Calculated properties

r2SCAN+rVV10 run on CuInHfTe3 (P21/m) finished: average Bader volume per Cu atom = 15.0 Å^3, average Bader volume per In atom = 28.8 Å^3, average Bader volume per Hf atom = 14.8 Å^3, average Bader volume per Te atom = 36.6 Å^3
r2SCAN meta-GGA run on YAu4Zn (C2/m, monoclinic) finished: average Bader volume per Y atom = 15.3 Å^3, average Bader volume per Au atom = 22.5 Å^3, average Bader volume per Zn atom = 12.0 Å^3